## one N atom replacing one O atom in a-Ga2O3, charge -1, as a nitride ion, with N bonded to Ga at 1.83 Å, Ga at 1.87 Å, Ga at 1.94 Å
r²SCAN results
remark: a learned potential made the glass
harmonic wavenumber of the highest localised defect vibration (host immobilised): 797 cm-1
Bader charge of that N: -1.62 e

## O interstitial in amorphous In-Zn-O (In:Zn = 1:2), charge -2, as an oxide ion, with O bonded to Zn at 1.97 Å, Zn at 1.99 Å, Zn at 2.13 Å, In at 2.20 Å
r²SCAN results
remark: a learned potential made the glass
harmonic wavenumber of the highest localised defect vibration (host immobilised): 523 cm-1
Bader charge of that O: -1.29 e

## F on O's site in amorphous InGaZnO4 of low density (5.53 g/cm³), charge -1, as a fluoride ion, with two electrons trapped near it, with F bonded to In at 2.13 Å, Zn at 2.13 Å, Zn at 2.25 Å
r²SCAN results
remark: a learned potential made the glass; in a larger cell the conduction band may take its electrons
harmonic wavenumber of the highest localised defect vibration (host immobilised): 368 cm-1
Bader charge of that F: -0.77 e

## fluorine substituting for oxygen in amorphous indium gallium zinc oxide (In:Ga:Zn = 4:2:3), charge +1, as a fluoride ion, with F bonded to In at 2.18 Å, In at 2.32 Å, In at 2.42 Å, In at 2.46 Å
r²SCAN results
remark: a learned potential made the glass
harmonic wavenumber of the highest localised defect vibration (host immobilised): 338 cm-1
Bader charge of that F: -0.81 e

## Cl on O's site in amorphous In-Zn oxide (In:Zn = 1:3), charge +1, as a chloride ion, with Cl bonded to Zn at 2.32 Å, Zn at 2.45 Å, Zn at 2.54 Å
r²SCAN results
remark: a learned potential made the glass
harmonic wavenumber of the highest localised defect vibration (host immobilised): 251 cm-1
Bader charge of that Cl: -0.66 e

## F on O's site in amorphous In-Ga-Zn oxide (In:Ga:Zn = 1:2:1), charge +1, as a fluoride ion, with F bonded to Ga at 1.95 Å, Zn at 2.13 Å, In at 2.29 Å
r²SCAN results
remark: a learned potential made the glass
harmonic wavenumber of the highest localised defect vibration (host immobilised): 398 cm-1
Bader charge of that F: -0.79 e

## O interstitial in amorphous Ga-Zn-O (Ga:Zn = 5:1), charge -2, as an oxide ion, with O bonded to Ga at 1.84 Å, Ga at 1.98 Å, Ga at 2.02 Å
r²SCAN results
remark: a learned potential made the glass
harmonic wavenumber of the highest localised defect vibration (host immobilised): 663 cm-1
Bader charge of that O: -1.35 e

## one added water molecule (whole or as two hydroxyls) in amorphous In-Zn oxide (In:Zn = 1:5), charge 0, as two hydroxyls, with O bonded to Zn at 1.98 Å, Zn at 2.01 Å, In at 2.25 Å, and O bonded to Zn at 1.98 Å, In at 2.24 Å
r²SCAN results
remark: a learned potential made the glass
harmonic wavenumber of the highest localised defect vibration (host immobilised): 2868 cm-1
average Bader charge of those O atoms: -1.30 e

## interstitial O in amorphous In-Ga-Zn-O with an In:Ga:Zn atomic ratio of 1:4:1, charge -2, as an oxide ion, with O bonded to Ga at 1.85 Å, Ga at 2.00 Å, Zn at 2.15 Å, In at 2.59 Å
r²SCAN results
remark: a learned potential made the glass
harmonic wavenumber of the highest localised defect vibration (host immobilised): 598 cm-1
Bader charge of that O: -1.33 e

## one added water molecule (whole or as two hydroxyls) in amorphous In-Ga oxide (In:Ga = 1:2), charge 0, as two hydroxyls, with O bonded to Ga at 1.85 Å, Ga at 1.87 Å, and O bonded to In at 2.18 Å, In at 2.22 Å, Ga at 2.25 Å
r²SCAN results
remark: a learned potential made the glass
harmonic wavenumber of the highest localised defect vibration (host immobilised): 3497 cm-1
average Bader charge of those O atoms: -1.31 e

## interstitial F in amorphous In-Ga-Zn-O with an In:Ga:Zn atomic ratio of 1:3:6, charge -1, as a fluoride ion, with F bonded to Ga at 1.95 Å, Zn at 2.21 Å, Zn at 2.33 Å
r²SCAN results
remark: a learned potential made the glass
harmonic wavenumber of the highest localised defect vibration (host immobilised): 378 cm-1
Bader charge of that F: -0.80 e

## interstitial Cl in amorphous In-Ga-Zn-O with an In:Ga:Zn atomic ratio of 3:2:1, charge -1, as a chloride ion, with Cl bonded to In at 2.56 Å, Zn at 2.64 Å, In at 2.94 Å
r²SCAN results
remark: a learned potential made the glass
harmonic wavenumber of the highest localised defect vibration (host immobilised): 234 cm-1
Bader charge of that Cl: -0.64 e

## substitutional Cl on the O site in amorphous Ga-Zn-O (Ga:Zn = 1:2), charge +1, as a chloride ion, with Cl bonded to Ga at 2.28 Å, Zn at 2.43 Å, Zn at 2.48 Å
r²SCAN results
remark: a learned potential made the glass
harmonic wavenumber of the highest localised defect vibration (host immobilised): 286 cm-1
Bader charge of that Cl: -0.63 e

## fluorine substituting for oxygen in amorphous indium gallium zinc oxide (In:Ga:Zn = 3:1:1), charge -1, as a fluoride ion, with two electrons trapped near it, with F bonded to In at 2.21 Å, In at 2.27 Å, In at 2.40 Å
r²SCAN results
remark: a learned potential made the glass; in a larger cell the conduction band may take its electrons
harmonic wavenumber of the highest localised defect vibration (host immobilised): 324 cm-1
Bader charge of that F: -0.82 e